Computed values

crystal	system	theory	mean surface energy [J/m²]	mean tensile surface stress averaged over directions [N/m]
rhombohedral CuS4Ti2	(10-11) facet, 2 S termination above Ti and, on the other side, Cu termination above 2 S	r²SCAN	0.76	0.0